r2SCAN gives Ti2CoSe4 [C2/m] a shear modulus of 47.6 GPa, a Young's modulus of 117 GPa, a Poisson ratio of 0.23, a density of 5.88 g/cm³, a hydrostatic bulk modulus of 70.6 GPa and a universal anisotropy index of 0.25. r2SCAN+rVV10 gives GaZnSr4 [P4/mmm] a shear modulus of 14.3 GPa, a Young's modulus of 35.0 GPa, a Poisson ratio of 0.22, a density of 3.66 g/cm³, a hydrostatic bulk modulus of 21.0 GPa and a universal anisotropy index of 0.14. r2SCAN predicts that Co12Hf2Si7 [P-6] has a shear modulus of 99.1 GPa, a Young's modulus of 258 GPa, a Poisson ratio of 0.30, a density of 8.45 g/cm³, a hydrostatic bulk modulus of 214 GPa and a universal anisotropy index of 0.30. r2SCAN predicts that SnMnS2 [R-3m] has a shear modulus of 17.8 GPa, a Young's modulus of 48.7 GPa, a Poisson ratio of 0.37, a density of 4.63 g/cm³, a hydrostatic bulk modulus of 59.8 GPa and a universal anisotropy index of 5.6. r2SCAN gives Al3Ti5 [Cmmm] a shear modulus of 64.9 GPa, a Young's modulus of 162 GPa, a Poisson ratio of 0.25, a density of 4.06 g/cm³, a hydrostatic bulk modulus of 107 GPa and a universal anisotropy index of 1.8. r2SCAN gives GeSiON2 [P21] a shear modulus of 81.7 GPa, a Young's modulus of 194 GPa, a Poisson ratio of 0.19, a density of 3.75 g/cm³, a hydrostatic bulk modulus of 103 GPa and a universal anisotropy index of 0.76. r2SCAN gives Mn3Si2Se6 [P-31c] a shear modulus of 28.0 GPa, a Young's modulus of 69.9 GPa, a Poisson ratio of 0.25, a density of 4.67 g/cm³, a hydrostatic bulk modulus of 45.1 GPa and a universal anisotropy index of 0.47. r2SCAN+U gives Fe5Nb(PO4)6 [P1] a shear modulus of 49.2 GPa, a Young's modulus of 132 GPa, a Poisson ratio of 0.34, a density of 3.52 g/cm³, a hydrostatic bulk modulus of 134 GPa and a universal anisotropy index of 0.45. r2SCAN gives Al3Au4MgY2 [P-4m2] a shear modulus of 30.2 GPa, a Young's modulus of 82.3 GPa, a Poisson ratio of 0.36, a density of 8.90 g/cm³, a hydrostatic bulk modulus of 101 GPa and a universal anisotropy index of 0.10. r2SCAN gives AlTiHf [P63/mmc] a shear modulus of 77.6 GPa, a Young's modulus of 191 GPa, a Poisson ratio of 0.23, a density of 7.75 g/cm³, a hydrostatic bulk modulus of 119 GPa and a universal anisotropy index of 0.08. r2SCAN gives Al3Tb2Si2 [C2/m] a shear modulus of 71.5 GPa, a Young's modulus of 171 GPa, a Poisson ratio of 0.19, a density of 5.66 g/cm³, a hydrostatic bulk modulus of 92.5 GPa and a universal anisotropy index of 0.19. r2SCAN+U gives NbTi2MnO8 [Cmmm] a shear modulus of 93.2 GPa, a Young's modulus of 243 GPa, a Poisson ratio of 0.30, a density of 4.74 g/cm³, a hydrostatic bulk modulus of 202 GPa and a universal anisotropy index of 2.0.